DFT results

| crystal | space group | system | functional | E$_{vac}$ − E$_{CBM}$ [eV] | experiment |
|---|---|---|---|---|---|
| GaCd$_2$AgSe$_4$(110) slab | I$\bar{4}$2m, No. 121 | AgGaSe$_2$-terminated, with Se beneath, from the bulk band edges | HSE | 4.68 | - |
| boron nitride(0001) slab | P6$_3$/mmc, No. 194 | BN-terminated, with BN beneath, from the bulk band edges | HSE | 1.43 | BN (cubic, F-43m): electron affinity -0.3 eV |
| 1T-germanium(II) iodide(0001) slab | - | I-terminated, with Ge beneath, from the bulk band edges | r2SCAN+rVV10 | 3.71 | - |
| MoInO$_4$(10$\bar{1}$2) slab | P$\bar{3}$m1, No. 164 | O-terminated, with O beneath, from the bulk band edges | r2SCAN+U | 3.59 | - |
| BeZnSe$_2$(30$\bar{1}$) slab | Cm, No. 8 | Se-terminated, with Zn$_2$Be$_2$Se$_3$ beneath, from the bulk band edges | r²SCAN | 2.93 | - |
| Sc3AlO6 | R-3 | (10-11) surface, ending in half a plane of Sc over O and ScO2, from the bulk band edges | HSE | 1.07 | - |
| Li$_6$NaRbSi$_2$O$_8$(001) slab | C2/m, No. 12 | Rb-terminated, with 2 O beneath, from the bulk band edges | HSE | -1.71 | - |
| dolomite-type SrSn(BO3)2 | R-3 | (10-14) surface, ending in O over O and B, from the bulk band edges | r²SCAN | 2.40 | - |